Calculated properties

- SrY3Te3I2 in P3m1, trigonal: r2SCAN+rVV10 difference in reflectivity between polarization directions at a wavelength of 555 nm 2 points
- SrBeI4 in Pnma: r²SCAN magnetization M 0.00 μB per atom
- La4CON2 in R-3m, rhombohedral: r²SCAN magnetization M 0.00 μB per atom
- BeGa4S7 in Imm2, orthorhombic: r²SCAN magnetization M 0.00 μB per atom
- aluminium phosphide (AlP) in Iba2, orthorhombic, (110) slab: r²SCAN surface energy σ 0.78 J m⁻²
- diindium triselenide (In2Se3) in P6_3mc, hexagonal: r2SCAN+rVV10 crystallographic density D_x 6.07 g/cm³, cohesive energy 3.34 eV per atom; vs measured: In2Se3 (phase not stated): density 5.67 g/cm³ (300 K), cohesive energy 3.05 eV per atom (heats of formation)
- Na6LiSc14As7S14 in R-3: r²SCAN ΔH_f -1.83 eV per atom
- VS in P63/mmc, temperature: 300: r2SCAN+rVV10 (remark: without scattering by spins) κ_L along the highest-κ direction at 300 K (r2SCAN, BTE) 29.93 W m⁻¹ K⁻¹, isotopically pure average lattice thermal conductivity at 300 K (r2SCAN, BTE) 25.51 W m⁻¹ K⁻¹, r2SCAN-BTE κ_l ∥ a at 300 K 23.14 W m⁻¹ K⁻¹, κ_ph(300 K) parallel to b from the Peierls–Boltzmann equation at the r²SCAN level 23.14 W m⁻¹ K⁻¹, phonon thermal conductivity along the c axis at 300 K from r2SCAN Boltzmann transport calculations 29.93 W m⁻¹ K⁻¹